Computed values

Within mBEEF, Ge(Al) in a sheet of MgAl2Se4 (1 out of 8) (remark: doubtful: it includes the strain energy of another functional's geometry) is found to have a substitution energy of 2.60 eV.
Li(Cu) (next to 6 Co, 2 Cu and 4 Pt) in Co3Pt2Cu3 (Pmmm) (1 out of 12) was studied in DFT-r2SCAN, where its lattice constant a equals 3.767 Å, its lattice constant b equals 3.762 Å, its lattice constant c equals 7.096 Å, its mean distance from the doped site to its 12 nearest neighbours equals 2.615 Å and its change in volume per atom equals -0.054 %.
Neutral Li(i) in Si7C4Ge3 (P1) (28-atom simulation cell, with respect to the elemental phases) was studied in DFT (LDA) (remark: doubtful: it includes the strain energy of another functional's geometry), where its formation energy equals 0.61 eV.
Co5Al5Ga (Imm2) was studied in DFT-r2SCAN, where its formation energy equals -0.46 eV/atom.
The (010) surface of CsNa2F3 (Immm) (6.9 Å film) was studied in SOGGA (remark: doubtful: it includes the strain energy of another functional's geometry), where its surface energy equals 0.30 J/m2.
Within HSEsol, a sheet of GaAlSe3 (C2/m) (1 layer) is found to have an electron affinity of 4.26 eV.
Within DFT-PBEsol, Mg2SiGeO6 (C2/m) is found to have a computed band gap of 3.54 eV.
Within DFT-r2SCAN, Sr(Sc) in YScO3 (Pnma) (1 out of 8) is found to have a lattice constant a of 5.750 Å, a lattice constant b of 8.090 Å, a lattice constant c of 5.491 Å, a mean distance from the doped site to its 6 nearest neighbours of 2.383 Å and a change in volume per atom of 4.259 %.